[MACE-MPA-0 (machine-learned potential)] Ta3B4 in Immm, No. 71, Ta-site Y (7-fold site), 1 in every 15 substituted: substitutional energy = 1.8 eV
[DFT-LDA] AlGaInN3 in Cc, No. 9, In-site Cd, 1 in every 6 substituted (remark: doubtful: it includes the strain energy of another functional's geometry): substitutional energy = 2.5 eV
[MS1] SrNb5O8 in P4/m, Ta substituting for Nb (4-fold site), 1 in 10 (remark: doubtful: it includes the strain energy of another functional's geometry): substitutional energy = 0.0 eV
[HSE06 hybrid DFT] TaTi3C in C2/m, No. 12, C-site O, 1 in every 6 substituted: substitutional energy = -3.6 eV
[PET-OMat-S (machine-learned potential)] CoFeVTi in F-43m, No. 216, Ti-site Sc, 1 in every 8 substituted: substitutional energy = 0.5 eV
[HSE06 hybrid DFT] Ga2In4P3As3 in Pm, No. 6, Ga-site Zn (next to 1 As and 3 P), 1 in every 4 substituted (remark: doubtful: it includes the strain energy of another functional's geometry): substitutional energy = 0.9 eV
[vdW-DF-cx] Co7Hf4Ge6 in Im-3m, No. 229, Hf-site Ti, 1 in every 8 substituted (remark: doubtful: it includes the strain energy of another functional's geometry): substitutional energy = 0.4 eV
[HSE06 hybrid DFT] RuAl6 in Cmcm, Pb substituting for Al (site 3 of 3), 1 in 24 (remark: doubtful: it includes the strain energy of another functional's geometry): substitutional energy = 2.0 eV
[HSE06 hybrid DFT] ordered Mg0.5Zn0.5Ag in Fm-3m, No. 225, Mg-site Ca, 1 in every 8 substituted: substitutional energy = 0.3 eV
[OFR2] NiSi in Pmmn, Mg substituting for Ni, 1 in 16 (remark: doubtful: it includes the strain energy of another functional's geometry): substitutional energy = 2.6 eV
[SevenNet-0 (machine-learned potential)] Ga3Co2V in P4/mmm, No. 123, Ga-site Si (13-fold site), 1 in every 12 substituted: substitutional energy = -0.8 eV
[DFT (PBEsol)] Cu13Au3 in Amm2, No. 38, Au-site Ga (next to 2 Au and 10 Cu), 1 in every 6 substituted: substitutional energy = -0.5 eV
[DFT (PBEsol)] GaGeSb in P-3m1, Si substituting for Ge, 1 in 8: substitutional energy = 0.2 eV
[PET-OMat-S (machine-learned potential)] Zr11Y in P6/mmm, No. 191, Y-site Dy, 1 in every 4 substituted: substitutional energy = 0.0 eV
[optB88-vdW] Zn4Au3MgBa2 in P-4m2, No. 115, Mg-site Ag, 1 in every 4 substituted (remark: doubtful: it includes the strain energy of another functional's geometry): substitutional energy = 0.2 eV
[r2SCAN meta-GGA] Sn2SrTe3 in Pmc21, No. 26, Sn-site In (6-fold site), 1 in every 8 substituted: substitutional energy = -0.1 eV